Calculated properties

Crystal  Space group  Method  Remark  Highest magnetic moment on any atom [Bohr magnetons]  Volume magnetization μ_0M [T]  Absolute DOS spin polarization at E_F [%]  Lowest energy among non-FM spin configurations, referenced to FM [meV per magnetic atom]
EuPb₃Cl₈  R3̄m  r2SCAN+rVV10  the magnetic order is undecided  6.82  0.23  76  0.0